Compound  System  Theory  Remark  Result
amorphous In-Ga mixed oxide with a molar In-to-Ga ratio of 3:1  O atom (neighbours In at 2.08 Å (which has 4 O), In at 2.09 Å (4 O), In at 2.18 Å (6 O); 2.89 Å from the defect) at an O vacancy with one H 3.4 Å away (charge 0; as H on metal; the missing O was bonded to 2 In and 1 Ga; the metals nearest to the vacant site are In at 2.0 Å, In at 2.1 Å, In at 3.4 Å, In at 3.5 Å and In at 3.7 Å)  HSE06 on r²SCAN geometries  a learned potential made the glass; this form is never the stable one in HSE06  s-projected atomic spin population (PAW sphere) 0.012 electrons; atomic p spin population (PAW sphere) 0.132 electrons
amorphous In-Ga-Zn-O (In:Ga:Zn = 2:1:2)  O atom (neighbours In at 2.08 Å (which has 4 O), Ga at 2.10 Å (4 O), Ga at 2.15 Å (5 O), In at 2.24 Å (6 O); 2.33 Å from the defect) at an O vacancy with one H 3.6 Å away (charge 0; as H on metal; the missing O was bonded to 1 In, 1 Ga and 1 Zn; the metals nearest to the vacant site are In at 1.9 Å, In at 2.0 Å, In at 2.1 Å, In at 3.3 Å and In at 3.8 Å)  HSE06 on r²SCAN geometries  a learned potential made the glass; this form is never the stable one in HSE06  s-projected atomic spin population (PAW sphere) 0.004 electrons; atomic p spin population (PAW sphere) 0.065 electrons
low-density a-InGaZnO₄ (ρ = 4.75 g/cm³)  In atom (neighbours O at 2.05, 2.11, 2.13, 2.14 and 2.23 Å; nearest metal Zn at 2.94 Å; 4.37 Å from the defect) at an O vacancy holding one H (charge 0; as H on metal; the missing O was bonded to 2 In, 1 Ga and 1 Zn; nearest metals In at 1.9 Å, In at 2.5 Å, Zn at 2.6 Å, Ga at 2.9 Å and Zn at 3.4 Å)  LAK on r²SCAN geometries  a learned potential made the glass; it may ionize in a larger cell; this form is never the stable one in HSE06  s-projected atomic spin population (PAW sphere) 0.004 electrons; atomic p spin population (PAW sphere) -0.002 electrons; nd↑ − nd↓ in the atom's PAW sphere 0.000 electrons
amorphous Ga-Zn mixed oxide with a molar Ga-to-Zn ratio of 5:1  Ga atom (neighbours O at 1.79, 1.83, 1.89 and 1.89 Å; nearest metal Ga at 3.00 Å; 4.53 Å from the defect) at an O vacancy with one H 2.2 Å away (charge 0; as H on metal; the missing O was bonded to 2 Ga and 1 Zn; the metals nearest to the vacant site are Ga at 1.8 Å, Ga at 2.0 Å, Zn at 2.4 Å, Ga at 3.1 Å and Ga at 3.1 Å)  r2SCAN  a learned potential made the glass; this form is never the stable one in HSE06  s-projected atomic spin population (PAW sphere) 0.003 electrons; atomic p spin population (PAW sphere) 0.004 electrons; nd↑ − nd↓ in the atom's PAW sphere 0.001 electrons
amorphous In-Ga-Zn-O (In:Ga:Zn = 1:3:6)  In atom (neighbours O at 2.02, 2.11, 2.19 and 2.22 Å; H at 1.86 Å; nearest metal Zn at 2.85 Å; 1.86 Å from the defect) at an O vacancy holding one H (charge 0; as H on metal; the missing O was bonded to 1 In, 1 Ga and 1 Zn; nearest metals Ga at 2.1 Å, Zn at 2.2 Å, In at 2.2 Å, Zn at 3.3 Å and Zn at 3.5 Å)  LAK on r²SCAN geometries  a learned potential made the glass; it may ionize in a larger cell; this form is never the stable one in HSE06  s-projected atomic spin population (PAW sphere) 0.006 electrons; atomic p spin population (PAW sphere) 0.008 electrons; nd↑ − nd↓ in the atom's PAW sphere 0.002 electrons
amorphous Ga-Zn oxide (Ga:Zn = 2:1)  Zn atom (neighbours O at 1.87, 1.91, 2.03 and 2.05 Å; nearest metal Zn at 2.72 Å; 6.49 Å from the defect) at an O vacancy holding one H (charge 0; as H on metal; the missing O was bonded to 2 Ga and 1 Zn; nearest metals Ga at 1.8 Å, Ga at 1.9 Å, Zn at 3.3 Å, Ga at 3.3 Å and Ga at 3.3 Å)  LAK on r²SCAN geometries  a learned potential made the glass; the structure isn't a minimum in HSE06; it may ionize in a larger cell; this form is never the stable one in HSE06  s-projected atomic spin population (PAW sphere) 0.003 electrons; atomic p spin population (PAW sphere) 0.002 electrons; nd↑ − nd↓ in the atom's PAW sphere 0.001 electrons
amorphous In-Ga-Zn oxide (In:Ga:Zn = 5:1:6)  In atom (neighbours O at 2.07, 2.15, 2.19, 2.19, 2.20 and 2.48 Å; nearest metal Zn at 2.91 Å; 5.59 Å from the defect) at an O vacancy with one H 2.7 Å away (charge 0; as H on metal; the missing O was bonded to 2 In and 2 Zn; the metals nearest to the vacant site are In at 2.0 Å, Zn at 2.0 Å, In at 2.2 Å, Zn at 2.7 Å and Ga at 3.6 Å)  LAK on r²SCAN geometries  a learned potential made the glass; this form is never the stable one in HSE06  s-projected atomic spin population (PAW sphere) 0.001 electrons; atomic p spin population (PAW sphere) 0.002 electrons; nd↑ − nd↓ in the atom's PAW sphere 0.001 electrons
amorphous In-Ga-Zn-O (In:Ga:Zn = 4:2:3)  O atom (neighbours Zn at 1.89 Å (which has 4 O), In at 2.20 Å (3 O), In at 2.21 Å (6 O), In at 2.25 Å (6 O); 3.64 Å from the defect) at an O vacancy holding one H (charge 0; as H on metal; the missing O was bonded to 2 In and 1 Zn; nearest metals Zn at 1.9 Å, In at 1.9 Å, In at 2.9 Å, In at 2.9 Å and Ga at 3.2 Å)  r2SCAN  a learned potential made the glass; this form is never the stable one in HSE06  s-projected atomic spin population (PAW sphere) 0.006 electrons; atomic p spin population (PAW sphere) 0.079 electrons
amorphous In-Ga mixed oxide with a molar In-to-Ga ratio of 1:2  In atom (neighbours O at 2.11, 2.14, 2.20, 2.24 and 2.32 Å; H at 1.87 Å; nearest metal Ga at 3.02 Å; 1.87 Å from the defect) at an O vacancy with one H 2.5 Å away (charge 0; as H on metal; the missing O was bonded to 1 In and 3 Ga; the metals nearest to the vacant site are Ga at 1.8 Å, Ga at 2.0 Å, Ga at 2.3 Å, In at 2.6 Å and Ga at 3.2 Å)  LAK on r²SCAN geometries  a learned potential made the glass; this form is never the stable one in HSE06  s-projected atomic spin population (PAW sphere) -0.002 electrons; atomic p spin population (PAW sphere) -0.001 electrons; nd↑ − nd↓ in the atom's PAW sphere 0.002 electrons
amorphous In-Ga-Zn-O (In:Ga:Zn = 3:2:1)  In atom (neighbours O at 2.05, 2.22, 2.29, 2.36, 2.42 and 2.51 Å; nearest metal Zn at 3.04 Å; 2.57 Å from the defect) with the most spin in its sphere at an O vacancy holding one H (charge 0; as H on metal; the missing O was bonded to 4 In; nearest metals In at 2.1 Å, In at 2.1 Å, In at 2.1 Å, In at 2.6 Å and In at 2.9 Å)  r2SCAN  a learned potential made the glass; it may ionize in a larger cell; this form is never the stable one in HSE06  s-projected atomic spin population (PAW sphere) 0.089 electrons; atomic p spin population (PAW sphere) 0.053 electrons; nd↑ − nd↓ in the atom's PAW sphere 0.008 electrons
amorphous In-Ga-Zn-O (In:Ga:Zn = 2:3:1)  O atom (neighbours Ga at 1.89 Å (which has 4 O), Zn at 1.98 Å (4 O), In at 2.13 Å (4 O), Ga at 2.18 Å (5 O); 3.51 Å from the defect) at an O vacancy holding one H (charge 0; as H on metal; the missing O was bonded to 2 In and 2 Ga; nearest metals Ga at 2.0 Å, In at 2.1 Å, Ga at 2.2 Å, In at 2.2 Å and Zn at 3.4 Å)  r2SCAN  a learned potential made the glass; it may ionize in a larger cell; this form is never the stable one in HSE06  s-projected atomic spin population (PAW sphere) 0.009 electrons; atomic p spin population (PAW sphere) 0.044 electrons
amorphous In-Ga-Zn-O (In:Ga:Zn = 1:3:2)  Ga atom (neighbours O at 1.82, 1.85 and 1.86 Å; nearest metal Ga at 3.04 Å; 1.83 Å from the defect) with the most spin in its sphere at an O vacancy with one H 3.6 Å away (charge 0; as H on metal; the missing O was bonded to 1 Ga and 3 Zn; the metals nearest to the vacant site are Zn at 1.4 Å, Ga at 1.8 Å, Ga at 3.2 Å, Zn at 3.4 Å and Ga at 3.6 Å)  LAK on r²SCAN geometries  a learned potential made the glass; this form is never the stable one in HSE06  s-projected atomic spin population (PAW sphere) 0.082 electrons; atomic p spin population (PAW sphere) 0.097 electrons; nd↑ − nd↓ in the atom's PAW sphere 0.006 electrons
amorphous Ga-Zn mixed oxide with a molar Ga-to-Zn ratio of 1:1  H atom (neighbours Zn at 1.58 Å (which has 3 O), Ga at 1.79 Å (4 O); nearest O at 2.34 and 2.59 Å) at an O vacancy holding one H (charge 0; as H on metal; the missing O was bonded to 1 Ga and 3 Zn; nearest metals Zn at 1.8 Å, Ga at 1.9 Å, Zn at 1.9 Å, Zn at 2.0 Å and Zn at 3.7 Å)  LAK on r²SCAN geometries  a learned potential made the glass; it may ionize in a larger cell; this form is never the stable one in HSE06  s-projected atomic spin population (PAW sphere) 0.023 electrons
amorphous Ga-Zn mixed oxide with a molar Ga-to-Zn ratio of 1:2  O atom (neighbours Zn at 1.88 Å (which has 2 O), Zn at 1.89 Å (4 O), Zn at 1.93 Å (4 O); 3.45 Å from the defect) at an O vacancy holding one H (charge 0; as H on metal; the missing O was bonded to 1 Ga and 3 Zn; nearest metals Ga at 2.0 Å, Zn at 2.0 Å, Zn at 2.5 Å, Zn at 2.5 Å and Zn at 2.8 Å)  r2SCAN  a learned potential made the glass; this form is never the stable one in HSE06  s-projected atomic spin population (PAW sphere) 0.012 electrons; atomic p spin population (PAW sphere) 0.111 electrons
amorphous Ga2O3  O atom (neighbours Ga at 1.79 Å (which has 3 O), Ga at 1.90 Å (5 O), Ga at 2.21 Å (5 O); 2.64 Å from the defect) at an O vacancy with one H 2.1 Å away (charge 0; as H on metal; the missing O was bonded to 3 Ga; the metals nearest to the vacant site are Ga at 1.1 Å, Ga at 1.8 Å, Ga at 3.0 Å, Ga at 3.5 Å and Ga at 3.7 Å)  HSE06 on r²SCAN geometries  a learned potential made the glass; this form is never the stable one in HSE06  s-projected atomic spin population (PAW sphere) 0.004 electrons; atomic p spin population (PAW sphere) 0.084 electrons
amorphous In-Ga-Zn-O (In:Ga:Zn = 3:1:2)  Ga atom (neighbours O at 1.86, 1.88, 1.94 and 2.30 Å; nearest metal Ga at 2.97 Å; 1.69 Å from the defect) with the most spin in its sphere at an O vacancy with one H 2.7 Å away (charge 0; as H on metal; the missing O was bonded to 1 In, 1 Ga and 2 Zn; the metals nearest to the vacant site are Ga at 1.7 Å, In at 2.0 Å, Zn at 2.8 Å, Zn at 3.0 Å and Zn at 3.0 Å)  HSE06 on r²SCAN geometries  a learned potential made the glass; it may ionize in a larger cell; this form is never the stable one in HSE06  s-projected atomic spin population (PAW sphere) 0.099 electrons; atomic p spin population (PAW sphere) 0.102 electrons; nd↑ − nd↓ in the atom's PAW sphere 0.010 electrons
amorphous In-Zn mixed oxide with a molar In-to-Zn ratio of 2:1  In atom (neighbours O at 2.00, 2.13, 2.15, 2.17 and 2.17 Å; nearest metal Zn at 2.98 Å; 4.38 Å from the defect) at an O vacancy holding one H (charge 0; as H on metal; the missing O was bonded to 3 In; nearest metals In at 2.1 Å, In at 2.2 Å, In at 2.8 Å, In at 2.9 Å and In at 3.5 Å)  r2SCAN  a learned potential made the glass; the structure isn't a minimum in HSE06; this form is never the stable one in HSE06  s-projected atomic spin population (PAW sphere) -0.001 electrons; atomic p spin population (PAW sphere) -0.001 electrons; nd↑ − nd↓ in the atom's PAW sphere 0.000 electrons
amorphous In-Ga oxide (In:Ga = 2:1)  Ga atom (neighbours O at 1.85, 1.86 and 1.88 Å; H at 1.59 Å; nearest metal Ga at 3.04 Å; 1.59 Å from the defect) at an O vacancy with one H 2.7 Å away (charge 0; as H on metal; the missing O was bonded to 2 In and 2 Ga; the metals nearest to the vacant site are In at 1.9 Å, Ga at 2.1 Å, In at 2.2 Å, Ga at 2.5 Å and Ga at 3.6 Å)  r2SCAN  a learned potential made the glass; this form is never the stable one in HSE06  s-projected atomic spin population (PAW sphere) 0.003 electrons; atomic p spin population (PAW sphere) 0.013 electrons; nd↑ − nd↓ in the atom's PAW sphere 0.004 electrons
amorphous In-Ga-Zn-O (In:Ga:Zn = 1:1:4)  Zn atom (neighbours O at 1.95, 1.97, 2.04 and 2.05 Å; nearest metal Zn at 2.84 Å; 6.15 Å from the defect) at an O vacancy holding one H (charge 0; as H on metal; the missing O was bonded to 1 In and 2 Zn; nearest metals Zn at 1.8 Å, Zn at 1.9 Å, In at 2.5 Å, Zn at 2.8 Å and In at 3.0 Å)  LAK on r²SCAN geometries  a learned potential made the glass; this form is never the stable one in HSE06  s-projected atomic spin population (PAW sphere) 0.002 electrons; atomic p spin population (PAW sphere) 0.002 electrons; nd↑ − nd↓ in the atom's PAW sphere 0.001 electrons
amorphous In-Ga-Zn oxide (In:Ga:Zn = 3:1:1)  O atom (neighbours Ga at 1.84 Å (which has 4 O), Ga at 1.85 Å (3 O), Zn at 1.94 Å (4 O); 5.02 Å from the defect) at an O vacancy holding one H (charge 0; as H on metal; the missing O was bonded to 2 In and 2 Zn; nearest metals Zn at 1.8 Å, In at 2.1 Å, Zn at 2.5 Å, In at 2.5 Å and Zn at 3.7 Å)  HSE06 on r²SCAN geometries  a learned potential made the glass; it may ionize in a larger cell; this form is never the stable one in HSE06  s-projected atomic spin population (PAW sphere) 0.011 electrons; atomic p spin population (PAW sphere) 0.039 electrons